DFT results

compound; symmetry; functional; result
LiBrF6; R-3; PBE0@PBE; calculated band gap 5.8 eV
monoclinic Ba₃Al₂TiO₈; No. 8; PBEsol; volume per atom 14 Å3/atom